DFT results

According to GGA-PBEsol, BaCuZnAs₂ (I-4m2) has a resistivity ρ at 300 K of 43 μΩ·cm.

At the r2SCAN+rVV10 level, LaScSi (I4/mmm) shows a maximum atomic magnetic moment μ_max of 0.25 Bohr magnetons, a net magnetization of 0.15 T, an absolute DOS spin polarization at EF of 60 % and a lowest energy among non-FM spin configurations, referenced to FM of 35 meV per magnetic atom.

According to r2SCAN+rVV10, K₂Na₃Mg₂P₂ (I4/mmm) has a volume of 30 Å3/atom.

At the r²SCAN level, CaY2Al2 (Cmmm) shows a volume of 28 Å3/atom.

According to r²SCAN, LaYSi₂ (Cmcm) has a ΔEf of -0.8 eV/atom.

In experiments on NiH (Fm-3m), the formation enthalpy is -4.4 kJ/mol. According to GGA-PBE, NiH (Fm-3m) (compare: elements) has a PBE-optimized volume of 6.45 Å3/atom and an energy of formation calculated with the PBE functional of -0.032 eV/atom.

At the r²SCAN level, Na₃LuF₆ (Pc) shows a ΔEf of -3.5 eV/atom.

At the r²SCAN level, Cs₂SrTa₂O₇ (C2/c) shows a magnetization M of 0.0 μB/atom.

At the r²SCAN level, LiLaSb₂ (P4/nmm) (element: Sb) shows an average screening contribution to the Sb 3d5/2 shift of 0.23 eV.

At the r2SCAN's bands with HSE06's correction to the gap (with spin-orbit coupling) level, CaGaTeBr3 (P3m1) (temperature: 300, doping: 19) shows a calculated signed energy gap Eg including SOC (negative for overlapping bands) of 2.44 eV.

At the r2SCAN+rVV10 level, SrBiI (P4/nmm) shows a lowest zone-centre optical mode frequency of -102 cm-1 and a highest zone-centre vibrational wavenumber excluding the longitudinal-optical (LO) shift of 128 cm-1.

At the r²SCAN level, NaCaTi2VSiO10 (C2) shows an E_hull (compound itself excluded from the hull) of 6 meV atom⁻¹.

According to r²SCAN, KNaB10C2 (I4/m) has a volume of 10 Å3/atom.

At the r²SCAN level, KZn₂O(BO₃) (R3) shows a mass density of 3.57 g/cm3 and a cohesive energy per atom of 4.64 eV/atom.

According to r²SCAN, Nb₃Re (P4/mmm) has a volume of 17 Å3/atom.

At the optB86b-vdW level, Cd5Se4I2 (Pm) shows a magnetization M of 0.0 μB/atom.